Calculated properties

According to r²SCAN on HSE06 geometries, Ag on Hf's site in HfZrO4 in Pc (polar orthorhombic phase, Hf and Zr in alternate (001) planes, charge +1, spin 1, about C1 symmetry, nucleus: Zr with 7 O at 2.02 to 2.26 Å, 4.37 Å from the atom with the most spin) (remark: hardly checked against measurements for such a metal; a lower, rearranged state exists; the isotropic part lacks core polarization; in a test radical the isotropic part was over 25% off the all-electron value) has an axial hyperfine parameter b of ⁹¹Zr (defined by A∥ = a + 2b) of -0.40 MHz.

According to r²SCAN on HSE06 geometries, silicon at the zirconium position paired with yttrium at the zirconium position in baddeleyite (zirconia) (charge 0, spin 1/2, about C1 symmetry, nucleus: Zr with 7 O at 2.05 to 2.22 Å, 2.19 Å from the atom with the most spin) (remark: a lower, rearranged state exists; the isotropic part lacks core polarization; in a test radical the isotropic part was over 25% off the all-electron value) has an axial hyperfine parameter b of ⁹¹Zr (defined by A∥ = a + 2b) of -0.89 MHz.

At the HSE level, zirconium at the aluminum position paired with zirconium at the aluminum position in α-alumina (charge -1, spin 1/2, about Ci symmetry, nucleus: Zr with 6 O at 2.07 to 2.23 Å, part of the defect and with the most spin, mean of 2 alike) (remark: hardly checked against measurements for such a metal; the orbital term is left out, and may be large; the isotropic part lacks core polarization) shows an axial hyperfine parameter b of ⁹¹Zr (defined by A∥ = a + 2b) of 11.0 MHz.

At the PBEsol on HSE06 geometries level, Zr on Si's site next to interstitial Cu in α-quartz SiO2 in P3221 (charge +2, spin 1/2, about C1 symmetry, nucleus: Zr with 4 O at 1.88 to 2.06 Å, part of the defect, 3.0 Å from the atom with the most spin) (remark: hardly checked against measurements for such a metal; the isotropic part lacks core polarization) shows an axial hyperfine parameter b of ⁹¹Zr (defined by A∥ = a + 2b) of -0.73 MHz.